Calculated properties

formula & space group & functional & rate of change of the band gap with pressure [meV/GPa] & computed band-gap deformation potential dE_g/d ln V [eV] & computed volume deformation potential of the minimum direct band gap [eV] & B [GPa] \\
\hline
SiBCNH3Cl5 & P21/m & r²SCAN+rVV10 & -106 & 1.08 & 0.43 & 10.2 \\
C15H12BrN3O & P21, #4 & r²SCAN+rVV10 & -127 & 1.36 & 1.34 & 10.7 \\